Simulation summary

Ba2Zn3 [R-3m] by r2SCAN => electric field gradient V_zz at Ba -1.36 ×10²¹ V/m², (V_xx − V_yy)/V_zz at the Ba site 0.00, Ba quadrupolar coupling magnitude 7.75 MHz, highest nuclear quadrupole resonance frequency of barium 3.87 MHz
Hf3Zr2In [Cmmm] by r2SCAN => electric field gradient V_zz at Zr 1.30 ×10²¹ V/m², (V_xx − V_yy)/V_zz at the Zr site 0.14, Zr quadrupolar coupling magnitude 5.52 MHz, highest nuclear quadrupole resonance frequency of zirconium 1.65 MHz, electric field gradient V_zz at In 4.63 ×10²¹ V/m², (V_xx − V_yy)/V_zz at the In site 0.17
Cu4Au3Zn2 [P-1] by r2SCAN => electric field gradient V_zz at Zn 2.09 ×10²¹ V/m², (V_xx − V_yy)/V_zz at the Zn site 0.27, Zn quadrupolar coupling magnitude 6.16 MHz, highest nuclear quadrupole resonance frequency of zinc 1.82 MHz
Mg5Au6Sn [Cmmm] by r2SCAN => electric field gradient V_zz at Sn 2.55 ×10²¹ V/m², (V_xx − V_yy)/V_zz at the Sn site 0.80
MgPd4Sn3 [I4/mmm] by r2SCAN => electric field gradient V_zz at Mg 0.23 ×10²¹ V/m², (V_xx − V_yy)/V_zz at the Mg site 0.00, Mg quadrupolar coupling magnitude 1.11 MHz, highest nuclear quadrupole resonance frequency of magnesium 0.334 MHz, electric field gradient V_zz at Pd 0.82 ×10²¹ V/m², (V_xx − V_yy)/V_zz at the Pd site 0.95
Fe2Rh4ZnGa [P4/mmm] by r2SCAN => electric field gradient V_zz at Ga 0.04 ×10²¹ V/m², (V_xx − V_yy)/V_zz at the Ga site 0.00, Ga quadrupolar coupling magnitude 0.168 MHz, highest nuclear quadrupole resonance frequency of gallium 0.084 MHz
C10H13NOS [P-1] by r2SCAN+rVV10 => electric field gradient V_zz at O 16.0 ×10²¹ V/m², (V_xx − V_yy)/V_zz at the O site 0.37, O quadrupolar coupling magnitude 9.87 MHz, highest nuclear quadrupole resonance frequency of oxygen 2.89 MHz, electric field gradient V_zz at N -7.11 ×10²¹ V/m², (V_xx − V_yy)/V_zz at the N site 0.48
NpBPO [Pmc21] by r2SCAN => electric field gradient V_zz at B 1.58 ×10²¹ V/m², (V_xx − V_yy)/V_zz at the B site 0.41, B quadrupolar coupling magnitude 1.56 MHz, highest nuclear quadrupole resonance frequency of boron 0.799 MHz, electric field gradient V_zz at P 4.41 ×10²¹ V/m², (V_xx − V_yy)/V_zz at the P site 0.63